## Ge₂S₃F in R3, rhombohedral
r2SCAN+rVV10 results
compression modulus: 28 GPa

## CsSmS₂ in P6₃/mmc, hexagonal
r2SCAN+rVV10 results
compression modulus: 46 GPa

## Al₃SbAs₂ in Imm2, orthorhombic
r2SCAN+rVV10 results
compression modulus: 70 GPa

## Li₂NiZnSb₂ in Pna2₁, orthorhombic
r2SCAN results
compression modulus: 58 GPa

## alpha-quartz germanium dioxide
r2SCAN results
compression modulus: 41 GPa
measured: bulk modulus = 35 GPa (quartz)

## AgCu₄Pt₃O₈ in P2/m, monoclinic
r2SCAN results
compression modulus: 167 GPa

## RuTaO₄ in I4₁md, tetragonal
r2SCAN results
compression modulus: 253 GPa

## Hf2AsTe in P63/mmc
r2SCAN results
compression modulus: 106 GPa